{"compound": "hexagonal palladium silicide", "space_group": "P-62m", "system": "Cr_Pd, lowest-energy inequivalent site", "method": "optB86b-vdW on r2SCAN geometries", "remark": "not checked against measurements", "defect formation energy of dissolved Cr, chemical potentials fixed by bulk Cr and bulk Pd [eV]": 1.40}
{"compound": "reaction Zr(CH3O)(MeCp)2(CH3)(g) + 5/2 [AlI3]2(g) + 9/2 H2(g) → ZrAl3(s) + Al(MeCp)(g) + Al(CH3)I2(g) + cyclo[C(CH2)CHCHCHCH](g) + CO(g) + 13 HI(g)", "method": "r2SCAN+rVV10//rev-vdW-DF2", "remark": "this method missed its lab check, putting depositions too far uphill", "reaction energy from total electronic energies [eV]": 21.11, "reaction free energy at 200 °C with each gas at 1 bar [eV]": 13.60, "reaction free energy at 300 °C with each gas at 1 bar [eV]": 12.25, "reaction free energy at 400 °C with each gas at 1 bar [eV]": 10.92}
{"compound": "Ga–O cleavage of [Ga(OH)3-OSi(OH)3]⁻(aq) by OH⁻(aq) (Ga silicate cluster model)", "system": "reactants plus 3 explicit H2O, etchant conc. 1 M, hydrolysis route", "method": "ωB97M-V/SMD//B3LYP-D4", "remark": "this method missed its lab check; continuum solvation is poor at so high a charge; includes the metal's uptake of water; the metal may hold too few waters; forms with a further bridge, which can be much lower, were left out", "Gibbs free energy of activation for Ga–O bond cleavage at 25 °C relative to the separated reactants [kJ mol⁻¹]": 24.6}
{"compound": "gaseous CCl2I", "system": "name: dichloroiodomethyl radical", "method": "G0W0@ωB97X-D3(BJ)//ωB97X-D3(BJ)", "remark": "not checked against measurements", "binding energy of occupied level 13 counted down from the HOMO, degenerate levels counted once [eV]": 22.7, "binding energy of occupied level 14 counted down from the HOMO, degenerate levels counted once [eV]": 26.1, "binding energy of occupied level 15 counted down from the HOMO, degenerate levels counted once [eV]": 28.3}
{"compound": "B3-type AlN with cation-site occupancies of 25% Mg and 8.33% W", "system": "zero external stress, random alloy modelled by one Al32Mg12W4N48 SQS", "method": "r2SCAN+rVV10", "remark": "not checked against measurements", "relative energy (wurtzite phase = 0) [meV per formula unit]": 1.9}
{"compound": "substitutional N on an O site with added H near the amorphous SiO2/amorphous InGaZnO4 interface", "system": "6.3 Å deep in a-InGaZnO4, measured from interface 2", "method": "HISS", "remark": "one site in one model; a metastable level in HSE06; the glass itself may hold the carrier; includes a wider rearrangement of the stack; an unsure charge correction; the same calculation in HSE06 missed its lab check", "(+2/+1) charge transition level above the VBM of amorphous InGaZnO4 [eV]": 3.44}
{"compound": "the reaction Si3H8* → SiH3SiHSiH3* + H* on Si-terminated MnP-type RhSi(011) (axes b < a < c) precovered with 8.8 Cl per nm²", "system": "1.58 nm² cell", "method": "optB88-vdW//rev-vdW-DF2", "remark": "the same calculation in rev-vdW-DF2 missed its lab check on clean surfaces' barriers; the barrier may be far too high, as the path may not begin at the reactant's lowest pose; the layer rearranges into a higher form than its reference, and a lower one may exist; the barrier may be too low, as DFT didn't follow the whole path", "forward barrier Ea,fwd, referenced to the adsorbed reactant [eV]": 0.58, "apparent activation energy relative to the gas-phase reactant [eV]": 0.02}
{"compound": "CHNH* → HCN* + H* on the Al-terminated Ni2Al3(10-11) surface", "method": "optB88-vdW//rev-vdW-DF2", "remark": "not checked against measurements", "energy of reaction with all species adsorbed separately [eV]": 0.10}